Computed values

| crystal | case | method | remark | result |
|---|---|---|---|---|
| [Co(CHO2)(H2O)5]⁺ in aqueous solution | octahedral, quartet, ligand bound by 1 carboxyl O; ligand, in any protonation state: formate | ωB97M-V/SMD//B3LYP-D4 with no outer waters | - | intrinsic atomic orbital charge on Co 1.42 e; intrinsic atomic orbital charge on the CHO2 ligand -0.76 e; mean intrinsic atomic orbital charge per water ligand 0.07 e; intrinsic atomic orbital charge on the most positive H 0.434 e; spin population on Co 2.80 |
| [Co(C6H6O7)(H2O)3] (solvent: water) | octahedral, quartet, ligand bound by 1 alcohol OH and 2 carboxyl O, protonated at carboxyl O and coordinated alcohol O; ligand, in any protonation state: citrate | ωB97M-V/SMD//B3LYP-D4 with no outer waters | - | intrinsic atomic orbital charge on Co 1.41 e; intrinsic atomic orbital charge on the citrate ligand -1.66 e; mean intrinsic atomic orbital charge per water ligand 0.09 e; intrinsic atomic orbital charge on the most positive H 0.434 e; spin population on Co 2.78 |
| aqueous species Co(NH3)5(H2O)³⁺ | octahedral, singlet | ωB97M-V/SMD//B3LYP-D4 with no outer waters | - | intrinsic atomic orbital charge on Co 1.34 e; mean intrinsic atomic orbital charge per ammonia ligand 0.30 e; intrinsic atomic orbital charge on the water ligand 0.18 e; intrinsic atomic orbital charge on the most positive H 0.448 e |
| aqueous [Co(C3H3N2)(H2O)5]²⁺ | octahedral, quintet, ligand bound by 1 ring N; ligand, in any protonation state: imidazole | ωB97M-V/SMD//B3LYP-D4 with no outer waters | a ligand is largely a radical, so the oxidation state is only formal | intrinsic atomic orbital charge on Co 1.42 e; intrinsic atomic orbital charge on the imidazole ligand 0.12 e; mean intrinsic atomic orbital charge per water ligand 0.09 e; intrinsic atomic orbital charge on the most positive H 0.435 e; spin population on Co 2.79 |
| [Co(C2H4NO2)2(H2O)2] (solvent: water) | octahedral, quartet, ligand bound by 2 amine N and 2 carboxyl O; ligand, in any protonation state: glycinate | ωB97M-V/SMD//B3LYP-D4 with no outer waters | - | intrinsic atomic orbital charge on Co 1.38 e; mean intrinsic atomic orbital charge per glycinate ligand -0.76 e; mean intrinsic atomic orbital charge per water ligand 0.08 e; intrinsic atomic orbital charge on the most positive H 0.429 e; spin population on Co 2.77 |
| [Co(C6H5N3)(H2O)5]2+ in water | octahedral, quartet, ligand bound by 1 ring N, protonated at ring N; ligand, in any protonation state: benzotriazole | ωB97M-V/SMD//B3LYP-D4 with no outer waters | - | intrinsic atomic orbital charge on Co 1.42 e; intrinsic atomic orbital charge on the benzotriazole ligand 0.14 e; mean intrinsic atomic orbital charge per water ligand 0.09 e; intrinsic atomic orbital charge on the most positive H 0.435 e; spin population on Co 2.79 |
| aqueous species Co(H2O)6³⁺ | octahedral, singlet | ωB97M-V/SMD//B3LYP-D4 with no outer waters | - | intrinsic atomic orbital charge on Co 1.54 e; mean intrinsic atomic orbital charge per water ligand 0.24 e; intrinsic atomic orbital charge on the most positive H 0.460 e |
| aqueous [Co(C6H4O2)(H2O)4] | octahedral, quartet, ligand bound by 2 phenolic O; ligand, in any protonation state: catecholate | ωB97M-V/SMD//B3LYP-D4 with no outer waters | - | intrinsic atomic orbital charge on Co 1.39 e; intrinsic atomic orbital charge on the catecholate ligand -1.68 e; mean intrinsic atomic orbital charge per water ligand 0.07 e; intrinsic atomic orbital charge on the most positive H 0.430 e; spin population on Co 2.77 |
| [Co(C2H3N3)2(H2O)4]2+ in water | octahedral, quartet, ligand bound by 2 ring N, protonated at ring N ×2; ligand, in any protonation state: 1,2,4-triazole | ωB97M-V/SMD//B3LYP-D4 with no outer waters | - | intrinsic atomic orbital charge on Co 1.41 e; mean intrinsic atomic orbital charge per 1,2,4-triazole ligand 0.15 e; mean intrinsic atomic orbital charge per water ligand 0.07 e; intrinsic atomic orbital charge on the most positive H 0.434 e; spin population on Co 2.78 |
| aqueous [Co(C2H3N4)(H2O)5]⁺ | octahedral, quartet, ligand bound by 1 ring N; ligand, in any protonation state: 3-amino-1,2,4-triazole | ωB97M-V/SMD//B3LYP-D4 with no outer waters | - | intrinsic atomic orbital charge on Co 1.41 e; intrinsic atomic orbital charge on the 3-amino-1,2,4-triazole ligand -0.66 e; mean intrinsic atomic orbital charge per water ligand 0.05 e; intrinsic atomic orbital charge on the most positive H 0.434 e; spin population on Co 2.79 |
| aqueous [Co(HO2)3(H2O)3]⁻ | octahedral, quartet, ligand bound by 3 O, protonated at O ×3; ligand, in any protonation state: peroxide | ωB97M-V/SMD//B3LYP-D4 with no outer waters | - | intrinsic atomic orbital charge on Co 1.35 e; mean intrinsic atomic orbital charge per HO2 ligand -0.80 e; mean intrinsic atomic orbital charge per water ligand 0.02 e; intrinsic atomic orbital charge on the most positive H 0.420 e; spin population on Co 2.73 |
| [Co(C2H4NO2)(H2O)4]⁺ in aqueous solution | octahedral, quartet, ligand bound by 1 O on N and 1 carbonyl O, protonated at amide N; ligand, in any protonation state: acetohydroxamate | ωB97M-V/SMD//B3LYP-D4 with no outer waters | - | intrinsic atomic orbital charge on Co 1.40 e; intrinsic atomic orbital charge on the acetohydroxamate ligand -0.72 e; mean intrinsic atomic orbital charge per water ligand 0.08 e; intrinsic atomic orbital charge on the most positive H 0.433 e; spin population on Co 2.77 |